{"formula": "InSb2S4Cl", "sg": "C2/m, No. 12", "xc": "r²SCAN+rVV10", "mean atoms-in-molecules (AIM) charge on In [e]": 1.50, "mean atoms-in-molecules (AIM) charge on Sb [e]": 1.30, "mean atoms-in-molecules (AIM) charge on S [e]": -0.86, "mean atoms-in-molecules (AIM) charge on Cl [e]": -0.68}